Computed values

1. La2AgSe [Cmcm]: r2SCAN+rVV10 interband ε2 (0.5 eV) 67, interband ε2 (0.75 eV) 38, interband ε2 (1 eV) 24, interband ε2 (1.25 eV) 17, interband ε2 (1.5 eV) 11, interband ε2 (2 eV) 6.3
2. hexagonal lanthanum tin antimonide (La₁₀Sn₃Sb₃) [P6̄2m, No. 189], 119Sn Mössbauer spectroscopy: r2SCAN isomer shift against CaSnO3 or SnO2 (Sn) 1.87 mm/s, quadrupole splitting (Sn) -0.63 mm/s, field gradient Vzz (Sn) 7.19 ×10²¹ V/m², field gradient's asymmetry (Sn) 0.63